* Si dangling bond (backed by three C) with added Cl near the interface of nitrided SiO2 on the polar faces of 4H-SiC, Si-face 4H-SiC(0001)/nitrided SiO2 interface 1, 0.7 Å on the 4H-SiC side: HSE06 (remark: one site in one model; shallow levels aren't counted; a lower structure may be missing) thermodynamically stable charge state over the entire 4H-SiC band gap 0.00 e